{"formula": "clean GaN(101̄0)", "case": "surface Ga atom (bonded to 3 N, and to C of the adsorbate; 0.2 Å above the adsorbate-free surface's top heavy atom) beside reacted InMe3 (split into CH3In (on Ga and N), CH3 (on N) and CH3 (on Ga)), coverage 1.01 per nm²", "xc": "r2SCAN ΔSCF on r2SCAN+rVV10 geometries", "remark": "its lab check passed, but had no case like this; its calibration, in a metal, may not carry over; other products may be lower", "Ga 2p3/2 core-level binding energy (CLBE, from the surface's pre-adsorption vacuum level, aligned to one measured peak) [eV]": 1121.03}
{"formula": "Si₀.₅Ge₀.₅(100)-(2×1) with its dimer atoms each bearing one H", "case": "etch step (*Ge)(*GeH)(*Si)SiH + H2O(g) → (*Ge)(*GeH)(*Si)Si(OH) + H2(g) (H2O replacing H), at a site where one Si atom starts bonded to H at 1.49, Si at 2.36, Ge at 2.40, Ge at 2.45 Å, 1.22 nm² cell", "xc": "transition-state theory on ωB97M-V//r2SCAN+rVV10", "remark": "r2SCAN+rVV10 missed its lab check on barriers; one random arrangement of the alloy", "common logarithm of the reaction frequency per free site in s⁻¹ at 25 °C, gas supplied at 1 Torr": -22.0, "common logarithm of the reaction frequency per free site in s⁻¹ at 250 °C, gas supplied at 1 Torr": -11.4, "common logarithm of the reaction frequency per free site in s⁻¹ at 600 °C, gas supplied at 1 Torr": -5.6, "log10(k/s⁻¹) from the adsorbed state at 25 °C": -16.3, "log10(k/s⁻¹) from the adsorbed state at 250 °C": -4.3}
{"formula": "NaCl-type scandium monobismuthide", "xc": "RPBE + Boltzmann transport with electron-phonon scattering", "remark": "the same calculation in r2SCAN missed its lab check on Hall coefficients for a constant mean free path; without dispersion, so weakly bound layers or chains may lie too far apart", "low-field ordinary Hall constant at 295 K (positive if hole-like) [×10⁻¹⁰ m³/C]": 9.90, "phonon-limited μH(295 K) [cm²/(V s)]": 45}
{"formula": "gas-phase reaction C6H5NH2 + Si(NH2)(OSiH3)3 → NH3 + Si(OSiH3)3(NHC6H5)", "case": "second reactant: a molecular model of an amino group on oxide; surface modeled: silicon oxynitride", "xc": "ωB97X-D3(BJ)", "reaction entropy change ΔS at 298 K and a pressure of 1 bar [J/(mol K)]": -45.3, "zero-point vibrational energy contribution to the heat of reaction [kJ/mol]": -2.1}
{"formula": "interstitial O in a stack of amorphous HfO2 between TaN(001) electrodes", "case": "3.3 Å inside the electrode from interface 1, 8.0×10¹³ per cm²", "xc": "LAK", "remark": "one site in one model; includes a wider rearrangement of the stack; not checked against measurements", "E_f at the electrode's EF (O₂ molecule reference) [eV]": -1.11}
{"formula": "an extra Co atom in organosilicate glass (SiCOH) with one methyl group to each Si", "case": "mean over cells' lowest sites", "xc": "r²SCAN", "remark": "not checked against measurements; the glass is a bond-switching model", "(+2/+1) level relative to the valence band maximum [eV]": 1.11, "(+1/0) level relative to the valence band maximum [eV]": 3.53, "(0/-1) level relative to the valence band maximum [eV]": 4.51}
{"formula": "amorphous 2:3:1 indium-gallium-zinc oxide", "case": "Ga atom (with a share of the trapped electrons; neighbours O at 1.83, 1.88 and 1.94 Å; nearest metal Ga at 2.48 Å; 1.69 Å from the defect) at an O vacancy (charge 0; the missing O was bonded to 1 In and 2 Ga; nearest metals Ga at 1.4 Å, Ga at 1.7 Å, In at 2.3 Å, Ga at 3.5 Å and Zn at 3.6 Å)", "xc": "r²SCAN", "remark": "a learned potential made the glass", "Δns in the atomic sphere relative to the same atom without the defect": 0.08}
{"formula": "hydrogenated amorphous silicon carbonitride (SiCN:H) with 39% H (modelled as Si36N22C28H54)", "case": "reaction Si-N + NH3 → Si-NH2 + H-N of one molecule with one Si-N bond, at one 1.79 Å bond picked for a low product, with the attacked Si bonded to 4 N, and the leaving N to 3 Si at angles of 112° and 127° to the bond", "xc": "PBE0-D3(BJ) on r2SCAN+rVV10 geometries", "remark": "barely checked against measurements; the glass is a bond-switching model; probably about 0.2 eV too low, to judge by coupled cluster on molecules", "energy of the transition state with respect to the separated reactants (free molecule and glass) [eV]": 2.98, "Ea (from the molecule's lowest state next to the bond) [eV]": 3.38}
{"formula": "trimethylchlorosilane adsorbed on clean AlN(101̄0)", "case": "coverage 1.08 per nm², reacted: split into SiC3H9 (on Al and N) and Cl (on Al), 1 Si-Cl bond opened", "xc": "r2SCAN+rVV10", "remark": "not checked against measurements; other products may be lower", "reactive adsorption energy from the gas (negative if exothermic) [eV]": -2.93}
{"formula": "melt-quenched amorphous InGaZnO₄ (quench rate 270 K/ps)", "case": "O atom (neighbours Ga at 1.93 Å (which has 5 O), Zn at 2.04 Å (4 O), In at 2.19 Å (6 O), In at 2.22 Å (6 O)), defect-free, quenched sample 4, 1 eV broadening, energy scale calibrated to ZnO's measured peak", "xc": "LAK with a full core hole on r2SCAN geometries", "remark": "not checked against measurements; a learned potential made the glass", "O K-edge XAS peak cross-section (1st of 2 peaks) [Mb]": 1.24, "maximum cross-section σ_max of O K-edge absorption peak 2 of 2 [Mb]": 0.80}
{"formula": "Mo(110) (clean surface)", "case": "reaction [CH3S]* + MoCl5 → Cl* + [CH3S]MoCl4 at a full inhibitor layer of methanethiol (bound by MeSH → CH3S* + ½ H2; 7.8 per nm²), 1.54 nm² cell, gas at 10 Pa", "xc": "transition-state theory on rev-vdW-DF2//r2SCAN+rVV10", "remark": "not checked against measurements; each molecule is taken to wait as the bound ion; from a constrained structure, not a true saddle; with estimated vibrations", "log10 of the reactive uptake coefficient at 400 °C": -5.3}
{"formula": "amorphous In-Zn-O with In:Zn = 1:3", "case": "Zn atom (bonded to 4 O; 3.37 Å from the defect) at an O vacancy (charge +2; the missing O was bonded to 1 In and 3 Zn; nearest metals Zn at 2.1 Å, In at 2.2 Å, Zn at 2.3 Å, Zn at 2.4 Å and In at 3.4 Å)", "xc": "r²SCAN", "remark": "not checked against measurements; a learned potential made the glass; includes a lasting rearrangement of the glass; without the cell's charged background, about 0.2 eV higher per unit of positive charge; with the core hole its sign may differ", "initial-state zinc 1s core-electron binding energy minus its mean value in the film without defects [eV]": -0.10, "Zn 1s binding energy shift in the initial-state approximation, relative to the same atom without the defect [eV]": 0.17}